Computed values

BaCu4As2 (space group R-3m), (10-14) surface, ending in Cu over Cu and As by r²SCAN → scalar surface stress ½ Tr f (positive if tensile) 0.4 N/m
AsNa3S3 (space group P2_13), point defect Ge_As by r²SCAN with HSE06 band edges → (1+/0) thermodynamic transition level above the valence band edge 1.07 eV, (1+/0) thermodynamic transition level below the conduction band edge 2.36 eV, (0/1−) thermodynamic transition level above the valence band edge 1.58 eV, (0/1−) thermodynamic transition level below the conduction band edge 1.85 eV